First-principles data

Calculations on Au at the Σ13 (510)[001] symmetric tilt grain boundary in bcc Mo (substituting on the most open Mo site, one solute atom per 0.76 nm²) with r2SCAN (remark: this method missed its lab check) yield a segregation energy from substitutional solution in bulk molybdenum (negative when the solute is bound) of -1.32 eV.
Calculations on Rh segregated to the coincidence interface between Mo(001) and TiN(001) (substitution at the most compressed Mo site, coverage one solute per 0.79 nm², 8 and 9 surface cells matched, relative rotation 45°, TiN strained -0.7% and -0.7%) with r2SCAN (remark: not checked against measurements; an idealized interface, with no sites tried inside the TiN) yield a segregation energy from substitutional solution in bulk molybdenum (negative when the solute is bound) of -0.99 eV.